Calculated properties

Cu2CoSiSe4 (I-42m, #121) was studied in HSE06 (remark: not the ground state), where its average volume per atom equals 21.3 A^3/atom.
CsPSSe2 (Immm, #71) (+0.8% strain applied along the [100] axis) was studied in PET-OMAD-S (machine-learned potential), where its average volume per atom equals 31.9 A^3/atom.
Within r2SCAN, CuGeAsTe (R3m, #160) is found to have an average volume per atom of 24.5 A^3/atom.
Au5Pd (Cmmm, #65) was studied in HISS, where its average volume per atom equals 17.0 A^3/atom.